Simulation summary

Calculations on Ca6PuO8 (Fm-3m) with HSE06 yield a calculated bandgap of 3.61 eV. With r2SCAN+rVV10, we obtain for intermetallic SrCaNiZn (R3m) a ⟨V_Bader⟩(Sr) of 29.2 Å^3, a ⟨V_Bader⟩(Ca) of 30.0 Å^3, a ⟨V_Bader⟩(Ni) of 28.8 Å^3 and a ⟨V_Bader⟩(Zn) of 25.6 Å^3. Calculations on the barium silver chromium selenide BaAgCrSe3 (P2_1/m) with r2SCAN yield a m_e* (DOS) of 3.0 mₑ, a conduction-band effective DOS at room temperature of 1.3e+20 cm⁻³, a gap to the next-higher conduction band in the same spin channel of 0.04 eV, a hole effective mass m_h* of 0.73 mₑ, a m_dh* of 1.1 mₑ and an effective density of states at the valence band edge at room temperature of 3e+19 cm⁻³. Calculations on YCu2Sn (P63/mmc) with r2SCAN yield a principal EFG component V_zz at the Sn site of 2.59 ×10²¹ V/m² and a (V_xx − V_yy)/V_zz at the Sn site of 0.00. With r2SCAN, we obtain for the barium zinc niobium oxide Ba2ZnNbO6 (Fm-3m) a formation energy of -2.65 eV atom⁻¹. With r2SCAN+rVV10, we obtain for Hg3Tl6SeS2 (C2/m) an average volume per atom of 29.6 Å3/atom. With r2SCAN, we obtain for LaY2Al2 (P4/mbm) an unscreened free-electron (Drude) plasma energy of 2.73 eV, a minimum principal-axis bare plasma energy ħω_p,min of 2.33 eV, a first (lowest) plasmon energy of 12.53 eV, a plasmonic FOM (−Re ε/Im ε) at 633 nm of 0.25, an opaque-surface solar absorptance α_sol of 41 % and a T_lum (film thickness 10 nm) of 34 %. Calculations on the lanthanum iron germanide La2FeGe2 (C2/m) with r2SCAN yield an average volume per atom of 23.9 Å3/atom. With r2SCAN, we obtain for CsCl-type VFe a V 3d projected DOS at the Fermi level (states/eV per V atom) of 0.91 and a Fe 3d projected DOS at the Fermi level (states/eV per Fe atom) of 0.54. With r2SCAN, we obtain for the titanium tin phosphide Ti5Sn2P2 (Cmce) a calculated bandgap of 0.00 eV. With r2SCAN, we obtain for the europium rhodium aluminum silicide EuRhAl4Si2 (P4/mmm) a principal EFG component V_zz at the Al site of 2.55 ×10²¹ V/m², a (V_xx − V_yy)/V_zz at the Al site of 0.78, a magnitude of C_Q(Al) of 9.03 MHz, a maximum aluminum nuclear quadrupole resonance (NQR) frequency of 2.48 MHz, a principal EFG component V_zz at the Si site of 1.02 ×10²¹ V/m² and a (V_xx − V_yy)/V_zz at the Si site of 0.00. Calculations on BaLaCu2Ge2 (P-3m1) with r2SCAN yield a bulk elastic modulus of 64 GPa.